## RhO(CH2CHCHCH2)* dissociation into RhO* and CH2CHCHCH2* on Rh(211)
r2SCAN+rVV10//rev-vdW-DF2 results
remark: the same calculation in rev-vdW-DF2 missed its lab check; the slab's lower magnetic state isn't used
intrinsic activation energy of the surface step, from the adsorbed reactant: 0.39 eV

## amorphous InGaZnO4 of low density (5.53 g/cm³), O atom (bonded to 1 In, 1 Ga and 1 Zn at 1.84 to 2.06 Å), defect-free, quenched sample 1
r²SCAN results
remark: such values missed their lab check; a learned potential made the glass; the sign means little, as η is near 1
oxygen-17 quadrupolar coupling C_Q: -5.04 MHz
η (EFG): 0.92

## the reaction BH2Cl* → BHCl* + H* on Mo(110)
harmonic transition-state theory on optB88-vdW//rev-vdW-DF2 results
remark: the same calculation in rev-vdW-DF2 missed its lab check on barriers
base-10 logarithm of the forward reaction rate constant in s⁻¹ at 200 °C: 9.0
base-10 logarithm of the forward reaction rate constant in s⁻¹ at 300 °C: 9.9
base-10 logarithm of the forward reaction rate constant in s⁻¹ at 400 °C: 10.5
log10 of the backward rate constant in site⁻¹ s⁻¹ at 300 °C and unit coverages: 8.5
log10 of the reactive sticking probability at 300 °C: 0.0

## hafnon (hafnium silicate), O vacancy next to H at an interstitial site, charge 0, spin 1/2, about Cs symmetry, nucleus: O with 1 Si at 1.62 Å and 2 Hf at 2.10 to 2.25 Å, 5.74 Å from the atom with the most spin
PBEsol on HSE06 geometries results
remark: this charge is never the stable one
¹⁷O isotropic hyperfine coupling constant: -22.6 MHz
¹⁷O dipolar hyperfine coupling T (A∥ = a_iso + 2T): -1.09 MHz
¹⁷O CQ: -2.71 MHz
Voronoi spin population of the atom: 0.013 electrons

## (0001)-oriented α-Al2O3 with a bare surface, band of the antisymmetric deformation of CH3 bonded to Si (mixed with the antisymmetric deformation of CH3 bonded to N; 6 modes per cell) at the reacting site after the step SiMe3(NMe2) → SiMe3* + NMe2*, supercell cross-section 1.4 nm²
GGA-PBEsol results
remark: not checked against measurements; the product may have lower forms
IR band intensity per simulation cell (electric field along the surface normal): 13 km/mol

## pristine (-111) facet of monoclinic-phase ZrO2, ordered monolayer of the amine C4H11N (R-NH2 → RNH2*, R = butyl), 2.25 molecules/nm², 1 per cell
rev-vdW-DF2 results
remark: this kind of calculation missed its lab check
coating thickness t (highest atom of the surface before coating to highest atom of the monolayer, H ignored): 3.0 angstrom

## orthorhombic Sr3Al2Sn2 in Immm, r²SCAN geometry, a < b < c setting
HSE results
average Fermi velocity: 5.59 ×10⁵ m/s

## interstitial H in amorphous In-Ga-Zn oxide (In:Ga:Zn = 5:1:6)
HSE06 (relaxed in HSE06) results
remark: a learned potential made the glass; not checked against measurements; the RPA puts such levels lower in energy; some of its traps are shallow in r2SCAN, and may ionise in a larger cell
standard deviation over samples of the +1/-1 transition level, between each charge's most stable site: 0.11 eV

## silicon (Si), Cr at a substitutional site, total spin moment of 2 μB in the 0 charge state and 3 μB in the -1 charge state
DD-r2SCAN results
remark: may be a broken-symmetry spin state
transition level ε(1−/0) measured from the VBM: 0.92 eV
transition level ε(1−/0) measured down from the CBM: 0.23 eV

## removal of one hydrogen atom from an isolated YHCl2 molecule to leave YCl2
B2GP-PLYP-D3(BJ)//ωB97X-D3(BJ) results
remark: not checked against measurements
D_0: 2.85 eV

## cubic gold (Au) in Fm-3m, freestanding 0.57-nm-diameter nanowire oriented along the [100] direction, 6 atoms per unit cell
RPBE on rescaled r2SCAN geometries results
remark: not checked against measurements; partly reconstructed from the ideal cut
per-atom excess energy E_exc vs. bulk (0 K): 0.586 eV per atom
surface excess energy based on nominal area at 0 K: 0.74 J/m^2

## 1T-ZrS2 (monolayer, free-standing), defect: Au adatom
HSE results
remark: a shallow level, mostly set by the cell's size; depends on the cell's size; such values missed their lab check
transition level ε(0/1+) measured from the VBM: 1.80 eV
transition level ε(0/1+) measured down from the CBM: 0.26 eV
absolute (+1/0) transition level (vacuum level = 0): -5.31 eV

## subsurface N_i in TiSi2(111) (C54 phase, Si termination), axes a < b < c, 1.5 N atoms/nm², most stable site up to 2.15 Å deep
rev-vdW-DF2 results
remark: the clean surface is partly reconstructed
maximum atomic displacement d_max in the host: 0.86 angstrom
host strain energy E_strain: 1.17 eV

## gaseous Pt(MeCp)⁺, singlet, cation of: (methylcyclopentadienyl)platinum
ωB97X-D3(BJ) results
Hirshfeld atomic charge of Pt: 0.50 e
MeCp Hirshfeld charge: 0.50 e

## pristine TiN(100) against an amorphous SiO2 surface carrying 4.1 OH groups per nm², initial uptake of tricarbonyl(1,3-cyclohexadiene)ruthenium after the inhibitor (dimethylamino)trimethylsilane (100 Pa; a layer with a one-molecule gap in each cell wherever it stays), precursor partial pressure 10 Pa
transition-state theory on rev-vdW-DF2//r2SCAN+rVV10 (no better than guessing on published processes) results
remark: this method missed its lab check on sticking probabilities; first steps on ideal surfaces, not a film's selectivity; one patch of a glass that a learned potential made; the limits are for a further step that takes 1 s or no time; the slab has a lower form; this approach missed its lab check on selectivity; uptake on SiO2 is rough; uptake on TiN(100) may be too high
lower end of the estimated range of log10 of the TiN(100) versus SiO2 uptake-rate ratio at 150 °C: 12.3
lower end of the estimated range of log10 of the TiN(100) versus SiO2 uptake-rate ratio at 250 °C: 9.6
upper limit of the common logarithm of the ratio of the uptake rate on the (100) surface of TiN to that on SiO2 at 150 °C: 21.9
upper limit of the common logarithm of the ratio of the uptake rate on the (100) surface of TiN to that on SiO2 at 250 °C: 20.1

## tungsten disilicide (WSi2), [1-10]-oriented step edge on the (110) face, C11b structure, unreconstructed, one layer high, from the vicinal (3 3 -2) surface with terraces 11.7 Å wide, lowest-energy edge termination in PBEsol at midway chemical potentials, whose least coordinated atom is Si with 5 neighbours, with 1 more Si atom per period than the crystal and its terraces would have, for the Si atom with 5 neighbours within 3.13 Å
GGA-PBEsol results
z − z_bulk (z along the outward normal of the vicinal surface): -0.20 angstrom
average relative bond-length change Δd/d_bulk: -1.6 %

## the gas-phase dissociative ionization e⁻ + RhMe(CO) → Rh(CO)⁺ + CH3 + 2 e⁻
PBE0-D3(BJ)//ωB97X-D3(BJ) results
remark: not checked against measurements
thermochemical threshold Eth(0 K): 10.07 eV

## Ruddlesden-Popper phase Sr2TiO4 with 1 Sn substituted for Ti in a cell of 4 formula units, P4/m, zero stress, ideal RP cell axes, a ≤ b
PBEsol on r2SCAN+rVV10 geometries results
remark: not checked against measurements
site-averaged aa component of the Ti Born effective charge tensor: 6.58 e
site-averaged b-axis Born effective charge of titanium: 6.58 e
mean Born effective charge Z*cc of Ti: 5.18 e
site-averaged aa component of the O Born effective charge tensor: -2.73 e
site-averaged b-axis Born effective charge of oxygen: -2.73 e
mean Born effective charge Z*cc of O: -2.57 e

## a single W adatom at an A step (with a square microfacet) of Pt(111)
r2SCAN+rVV10 results
remark: this method missed its lab check on metal adatoms; the adatom is metastable, as it's lower once it enters or rearranges the surface; the slab's magnetism may be an artefact
energy change on adsorbing a free atom at the step's foot (negative if bound): -7.799 eV

## Si-Si bond cleavage in Si(SiH3)(OH)2-SiH3 (a cluster model of silicon) by NH2O⁻ in aqueous solution, associative pathway, 3 additional explicit waters, etchant concentration 1 mol/L
DLPNO-CCSD(T)/CBS//B3LYP-D4 plus ωB97M-V/SMD solvation results
remark: this method missed its lab check
free energy of the product complex with respect to the isolated reactants at 25 °C: -117.0 kJ/mol

## amorphous In-Ga-Zn-O (In:Ga:Zn = 2:1:1), Ga atom (neighbours O at 1.81, 1.88 and 1.90 Å; nearest metal Zn at 3.14 Å; 1.75 Å from the defect) with the most spin in its sphere at an O vacancy (charge +1; the missing O was bonded to 1 In and 2 Ga; nearest metals Ga at 1.8 Å, In at 2.0 Å, Ga at 2.2 Å, Zn at 3.4 Å and In at 3.6 Å)
LAK on r2SCAN geometries results
remark: a learned potential made the glass; this form is never the stable one in HSE06
local s spin magnetization inside the PAW sphere: 0.093 electrons
p component of the local spin magnetization in the PAW sphere: 0.104 electrons
d spin density integrated over the atom's PAW sphere: 0.004 electrons

## F-terminated α-cristobalite SiO2(101) surface (4.9 F/nm²) after replacement of 0.6 O atoms per nm² with 2 F each, 1.63 nm^2 surface supercell
HSE06//r2SCAN+rVV10 results
change in the vacuum level from the unmodified surface, with potentials aligned deep in the slab: 0.04 eV

## transition state for O penetration into the Al-terminated Al3Ta(110) surface, θ_O = 1.4 atoms/nm², between the lowest energy minima in the depth ranges 0–2.15 Å and 2.15–4.3 Å
rev-vdW-DF2 results
lower of the two O vibrational frequencies perpendicular to the path (host atoms fixed): 378 cm^-1
higher of the two O vibrational frequencies perpendicular to the path (host atoms fixed): 463 cm^-1

## W (110), bare, inhibitor layer of butanoic acid (bound by nPrCOOH → C4H7O* + O* + ½ H2), simulation cell cross-section 1.48 nm²
optB88-vdW//r2SCAN+rVV10 results
remark: r2SCAN+rVV10 missed its lab check on layers' densities and losses; the first product reacted further
differential adsorption reaction energy per molecule, 4 → 4.7 molecules/nm² (negative = exothermic): -1.81 eV